C2 Co1 Ni1 in P4/mmm, same cell size and shape as CoNiB2 by LDA -> density of states within about 0.2 eV of the Fermi level 0.679 states/eV per atom, mean Fermi velocity 4.175 10⁵ m/s, spin polarisation near the Fermi level -13.41 %, largest spin moment on one atom 0.662 μB
Co1 Ni3 O4 in Cmmm, uniaxial strain ε = +3% along [001] by PBE -> density of states within about 0.2 eV of the Fermi level 0.643 states/eV per atom, spin polarisation near the Fermi level -33.92 %, largest spin moment on one atom 2.441 μB, energy relative to the unstrained cell 2.741 meV/atom, uniaxial stress, positive in tension 3.554 GPa
Zr2TaNbN4 in P-6m2 by LDA+SOC -> density of states within about 0.2 eV of the Fermi level 0.390 states/eV per atom
nickeline (NiAs) in P63/mmc by PBEsol -> density of states within about 0.2 eV of the Fermi level 0.563 states/eV per atom, mean Fermi velocity 5.437 10⁵ m/s, melting point 1186 K; vs experiment: melting point 967 °C (hexagonal)
Er1 Ga2 in P6/mmm, (10-10) biaxial strain, ε = -1% by SCAN -> density of states within about 0.2 eV of the Fermi level 0.756 states/eV per atom, mean Fermi velocity 3.670 10⁵ m/s, spin polarisation near the Fermi level -54.39 %, largest spin moment on one atom 2.993 μB
Fe3Pt2Ni3 in Pmmm, +1% biaxial strain in the (010) plane by r²SCAN -> density of states within about 0.2 eV of the Fermi level 0.512 states/eV per atom, spin polarisation near the Fermi level -42.60 %, largest spin moment on one atom 3.200 μB
PdCd2Zn in Pmm2 by revPBE -> density of states within about 0.2 eV of the Fermi level 0.338 states/eV per atom, mean Fermi velocity 9.219 10⁵ m/s
NaCl-type LaSb by PBE -> density of states within about 0.2 eV of the Fermi level 0.133 states/eV per atom, shear modulus (Hill average) 29.24 GPa, Young's modulus (Hill average) 73.91 GPa, elastic constant C11 126.7 GPa, elastic constant C12 14.92 GPa, elastic constant C44 18.36 GPa
Zr2CN in R-3m, +3% biaxial strain in the (0001) plane by WC -> density of states within about 0.2 eV of the Fermi level 0.269 states/eV per atom, mean Fermi velocity 7.698 10⁵ m/s
AsAlNSb in P3m1 by LDA -> density of states within about 0.2 eV of the Fermi level 0.288 states/eV per atom
Cr1 Sn2 Te6 W1, ultrathin sheet by PBEsol -> density of states within about 0.2 eV of the Fermi level 0.730 states/eV per atom, spin polarisation near the Fermi level -19.17 %, largest spin moment on one atom 2.925 μB
C54 TiSi2 in Fddd, +2.25% biaxial strain in the (001) plane by PBE -> density of states within about 0.2 eV of the Fermi level 0.372 states/eV per atom, energy relative to the unstrained cell 12.56 meV/atom, mean in-plane stress, positive in tension 6.173 GPa
Ni3Sn4 in C2/m by PBEsol -> density of states within about 0.2 eV of the Fermi level 0.407 states/eV per atom
Bi1 O3 Ru1 in P4mm, pressurized to 20 GPa by r2SCAN+rVV10 -> density of states within about 0.2 eV of the Fermi level 0.504 states/eV per atom
Mo3 N4 Ti1 in P2/m, (100) biaxial strain, ε = -0.8% by PBEsol -> density of states within about 0.2 eV of the Fermi level 0.412 states/eV per atom, energy relative to the unstrained cell 3.053 meV/atom, mean in-plane stress, positive in tension -6.242 GPa
Cu1 Ga1 H6 K2 in Fm-3m, pressurized to 3 GPa by PBE+D3(BJ) -> density of states within about 0.2 eV of the Fermi level 0.109 states/eV per atom